DFT results

hydrogenated amorphous silicon carbon nitride (SiCN:H) with 39 at.% H (model composition Si36N22C28H54), reaction Si-N + H2 → Si-H + H-N of one molecule with one Si-N bond, at one 1.77 Å bond picked for a low product, with the attacked Si bonded to 1 H, 1 N and 2 C, and the leaving N to 1 H and 2 Si at angles of 114° and 121° to the bond
functional: r²SCAN on r²SCAN+rVV10 geometries
remark: not checked against measurements; the glass is a bond-switching model
energy of the molecule beside the bond before it reacts (relative to the free gas and the empty glass): -0.02 eV

hydrogenated a-SiC containing 42 atom % H (Si40C44H60 supercell), reaction Si-Si + HF → Si-F + H-Si of one molecule with one Si-Si bond, one site selected for a low-lying transition state, d(Si–Si) = 2.4 Å, attacked Si with 3 C and 1 Si neighbors, leaving Si with 3 C and 1 Si, ∠ at the latter = 96°, 101° and 118° from this bond
functional: r²SCAN on r²SCAN+rVV10 geometries
remark: not checked against measurements; the glass is a bond-switching model
energy of the molecule beside the bond before it reacts (relative to the free gas and the empty glass): -0.28 eV

glassy SiO_x at x = 1.75 (Si40O70 structural model), reaction Si-Si + HF → Si-F + H-Si of one molecule with one Si-Si bond, reaction at one typical bond 2.38 Å long, with 3 O and 1 Si around the attacked silicon and 3 O and 1 Si around the outgoing one, whose remaining bonds lie 109°, 110° and 117° from the reacting bond
functional: r²SCAN+rVV10
remark: not checked against measurements; the glass is a bond-switching model
energy of the molecule beside the bond before it reacts (relative to the free gas and the empty glass): -0.38 eV

Si22C22O33H66 model of organosilicate glass (SiCOH) with a methyl-to-silicon ratio of 1, reaction Si-O + HF → Si-F + H-O of one molecule with one Si-O bond, single typical site: bond length 1.63 Å, Si under attack with 3 O and 1 C neighbors, departing O with 2 Si neighbors and a bond angle of 133°
functional: r²SCAN+rVV10
remark: not checked against measurements; the glass is a bond-switching model
energy of the molecule beside the bond before it reacts (relative to the free gas and the empty glass): -0.29 eV